First-principles data

Calculations on the etch step (*Ge)2(*GeI)GeI + H(g) → Ge-H-Ge, with the radical bridging the two atoms whose bond has parted (H• breaking the Ge-Ge dimer bond) on Ge(100)-(2×1):I with one I on each dimer atom (1.28 nm² cell) with r2SCAN+rVV10 (remark: its electronic state is in doubt) yield a r(Ge–H) for the newly formed bond, product of 1.70 Å.

Calculations on a N–C defect pair (N$_{\mathrm{O}}$–C$_{\mathrm{N}}$) in sinoite (N$_{2}$OSi$_{2}$) (charge +1, spin 1/2, about C1 symmetry, nucleus: O with 2 Si at 1.61 to 1.62 Å, 4.95 Å from the atom with the most spin) with r2SCAN on HSE06 geometries yield a ¹⁷O nuclear quadrupole coupling e²Qq/h of -5.05 MHz and an atomic spin population (Voronoi partitioning) of 0.001 electrons.